{"formula": "the reaction CH2CHCH2O* → CH2CHCH2* + O* on Cu(111)", "xc": "rev-vdW-DF2", "remark": "not checked against measurements", "surface reaction energy ΔE, each adsorbate in its own cell [eV]": 0.22}
{"formula": "*BHF₂ → *BHF + *F over Ir(211)", "xc": "optB88-vdW//rev-vdW-DF2", "remark": "not checked against measurements", "surface reaction energy ΔE, each adsorbate in its own cell [eV]": 0.17}
{"formula": "bare a-HfO₂", "case": "reaction Hf(NMe2)4 → Hf(NMe2)3* + NMe2* (dissociative adsorption), cell area 1.19 nm²", "xc": "r²SCAN+rVV10", "remark": "not checked against measurements; one patch of a glass that a learned potential made", "energy change on forming the product from the separated reactants [eV]": -3.15, "reaction energy (from the separated reactants to the product, at the best site found) [eV]": -4.52}
{"formula": "Cu₂O(100) with 5.6 bridging OH/nm² (model of native copper oxide)", "case": "reaction C4H12NOSi* + H* → C4H13NOSi at a full inhibitor layer of bis(dimethylamino)dimethylsilane (bound by SiMe2(NMe2)2 + H* → SiC4H12N* + C2H7N; 1.4 per nm²), surface cell area 1.43 nm²", "xc": "r²SCAN+rVV10", "remark": "this method missed its lab check on layers' densities and losses", "reaction energy to the adsorbed products [eV]": 1.80}
{"formula": "bare TiN(100) slab", "case": "reaction [C2H6N]* + Mo(C6H6)2 → [C2H6N]Mo(C6H6)* + C6H6 at a full inhibitor layer of bis(dimethylamino)dimethylsilane (bound by SiMe2(NMe2)2 → SiC4H12N* + C2H6N*; 1.1 per nm²), less one molecule per cell,, surface cell area 1.78 nm²", "xc": "optB88-vdW//r²SCAN+rVV10", "remark": "not checked against measurements; a structure isn't fully relaxed; its electronic state is in doubt", "reaction energy before product desorption, relative to the separated reactants [eV]": -1.33, "ΔEr for non-interacting reactants going to non-interacting products [eV]": -0.72}
{"formula": "P-doped silica glass (PSG, atomic P/Si = 1/8, Si₃₂P₄O₇₄ supercell)", "case": "reaction Si-O + HCl → Si-Cl + H-O of one molecule with one Si-O bond, attack on the Si of an SiO4 unit at one 1.63 Å bond chosen for a low saddle point, leaving O shared by 2 Si with a bridging angle of 127°", "xc": "r²SCAN on r²SCAN+rVV10 geometries", "remark": "the same calculation in r2SCAN+rVV10 missed its lab check on reaction energies; the glass is a bond-switching model", "energy change on reaction, starting from the free gas and the gas-free glass (negative when favoured) [eV]": 0.45}
{"formula": "decomposition of adsorbed BHN(CH₃)₂ to adsorbed N(CH₃)₂ and adsorbed BH on the Mo(111) surface", "xc": "r²SCAN+rVV10//rev-vdW-DF2", "remark": "not checked against measurements", "surface reaction energy ΔE, each adsorbate in its own cell [eV]": -0.01}
{"formula": "reaction hfac* → CF2C(O)CHC(CF3)O* + F* on Al-terminated θ-CuAl2(001)", "case": "hfac: hexafluoroacetylacetonate", "xc": "rev-vdW-DF2", "remark": "not checked against measurements; the surface itself rearranges", "surface reaction energy ΔE, each adsorbate in its own cell [eV]": -1.74}
{"formula": "SiBr₂I(ads) → SiBr₂(ads) + I(ads) on TiSi(210) (Si termination, b < c < a setting)", "xc": "optB88-vdW//rev-vdW-DF2", "remark": "not checked against measurements", "surface reaction energy ΔE, each adsorbate in its own cell [eV]": -0.14}
{"formula": "the reaction [CH3][N]1[Si]2[N]([CH3])[C]12[CH3]* → cyclo[C(CH3)(NCH3)N(CH3)Si]* on Ru(10-11)", "xc": "RPBE//rev-vdW-DF2", "remark": "not checked against measurements; a bond is so stretched that an adsorbate may be little more than its pieces; a pose with a barely broken bond is lower", "surface reaction energy ΔE, each adsorbate in its own cell [eV]": -0.47}
{"formula": "SiHN(CH₃)₂_ads → SiN(CH₃)₂_ads + H_ads on silicon-terminated tetragonal MoSi₂(112)", "xc": "optB88-vdW//rev-vdW-DF2", "remark": "not checked against measurements; the surface itself rearranges", "surface reaction energy ΔE, each adsorbate in its own cell [eV]": -0.01}
{"formula": "clean tungsten (110) surface", "case": "reaction TaCl5 → TaCl4* + Cl* (dissociative adsorption), 1.13 nm² supercell", "xc": "rev-vdW-DF2//r²SCAN+rVV10", "remark": "not checked against measurements", "E_rxn (product vs. separated reactants) [eV]": -4.47, "energy of the product at the best site found, relative to the separated reactants [eV]": -4.97}